[PBE+U] TlMnSnF7 (Cmcm): largest spin moment on one atom = 4.680 μB
[PBE+U] RbMnVO4 (R-3): largest spin moment on one atom = 4.570 μB
[PBE+U] Ag3FeNi2O6 (C2/m): largest spin moment on one atom = 4.240 μB
[HSE06@PBE] Cs2LiMoF6 (Fm-3m): largest spin moment on one atom = 2.446 μB
[PBEsol] CuMn2AsSe4 (Cm), +2% biaxial strain in the (001) plane, other dimensions held: largest spin moment on one atom = 3.954 μB, energy relative to the unstrained cell = 5.721 meV/atom, mean in-plane stress, positive in tension = 2.093 GPa
[r²SCAN+rVV10] Ti3ReS8 (P-6m2): largest spin moment on one atom = 0.393 μB
[PBEsol] CrN (I4/mmm), biaxially strained by -1% in the (001) plane: largest spin moment on one atom = 2.079 μB, energy relative to the unstrained cell = 4.018 meV/atom, mean in-plane stress, positive in tension = -7.348 GPa [expt.: unstrained CrN (phase not stated): ordered moment = 2.36 μB (for Cr, 4.2 K, low-temperature distorted phase, neutron diffraction)]
[PBE+U] EuFeCo4 (Immm): largest spin moment on one atom = 6.740 μB
[PBE+U] Ca2YCr3O8 (P4/mmm): largest spin moment on one atom = 2.840 μB
[PBE+U] TlCrVO4 (Pmmn): largest spin moment on one atom = 2.940 μB
[r²SCAN+rVV10] Ba3FeN3 (P63/m), biaxially strained by -4.5% in the (0001) plane: largest spin moment on one atom = 1.706 μB
[PBE] VO2 (Pnma): largest spin moment on one atom = 1.035 μB